WC-type TaAs by r²SCAN (remark: doubtful) => Drude plasma energy (in the basal plane) 1.642 eV
β-LiAl, -1.5% uniaxial strain along [111] by r²SCAN (remark: doubtful) => Drude plasma energy (in the basal plane) 2.718 eV
NaCl-type YAs, -4.5% biaxial strain in the (001) plane, other dimensions held by r²SCAN (remark: doubtful) => Drude plasma energy (in the basal plane) 2.387 eV
Si2 Y1 (R-3m), on the lattice of CaSi2 by GGA-PBEsol (remark: doubtful) => Drude plasma energy (in the basal plane) 4.599 eV